Calculated properties

Q: What does r2SCAN+D3(BJ) give for C4H20B4F2N2O6 [#2] (under 3 GPa pressure)?
A: The theoretical density is 1.696 g/cm3, the nearest-neighbor distance averaged over all atoms is 1.123 angstrom and the ⟨d⟩ from the F site to its 3 NNs is 1.568 angstrom.

Task: estimate the r2SCAN result for intermetallic CoPd3Ni4 [#123].
Answer: theoretical density 10.29 g/cm3, nearest-neighbor distance averaged over all atoms 2.545 angstrom, length of lattice vector a 2.646 angstrom and ⟨d⟩ from the Pd site to its 12 NNs 2.630 angstrom

Q: What does r2SCAN+D3(BJ) give for C2H3HgClN [#11]?
A: The theoretical density is 4.424 g/cm3, the nearest-neighbor distance averaged over all atoms is 1.446 angstrom, the length of lattice vector a is 3.779 angstrom, the unit cell dimension b is 6.089 angstrom, the c is 9.138 angstrom and the interaxial angle β in the conventional cell is 98.43 degrees.

Q: What does r2SCAN+D3(BJ) give for the vanadium molybdenum tungsten sulfide V2MoWS8 [#25]?
A: The theoretical density is 5.047 g/cm3, the nearest-neighbor distance averaged over all atoms is 2.356 angstrom, the length of lattice vector a is 3.166 angstrom, the unit cell dimension b is 12.06 angstrom, the c is 5.500 angstrom and the ⟨d⟩ from the V site to its 6 NNs is 2.350 angstrom.

Task: estimate the r2SCAN result for MgIn4Sb4S [#160].
Answer: theoretical density 5.045 g/cm3, nearest-neighbor distance averaged over all atoms 2.736 angstrom, length of lattice vector a 4.547 angstrom, c 55.29 angstrom and ⟨d⟩ from the Mg site to its 4 NNs 2.722 angstrom

Task: estimate the r2SCAN result for the tin platinum telluride SnPtTe4 [#74].
Answer: theoretical density 7.149 g/cm3, nearest-neighbor distance averaged over all atoms 2.747 angstrom, length of lattice vector a 8.071 angstrom, unit cell dimension b 8.304 angstrom, c 11.43 angstrom and ⟨d⟩ from the Te site to its 3 NNs 2.825 angstrom

Q: What does r2SCAN give for Sn2Mg2SeTe3 [#166]?
A: The theoretical density is 5.553 g/cm3, the nearest-neighbor distance averaged over all atoms is 3.001 angstrom, the length of lattice vector a is 4.272 angstrom, the c is 42.44 angstrom and the ⟨d⟩ from the Mg site to its 6 NNs is 2.931 angstrom.

Q: What does r2SCAN give for In4SnSb2Se [#40]?
A: The theoretical density is 5.452 g/cm3, the nearest-neighbor distance averaged over all atoms is 2.787 angstrom, the length of lattice vector a is 9.257 angstrom, the unit cell dimension b is 9.252 angstrom and the c is 12.81 angstrom.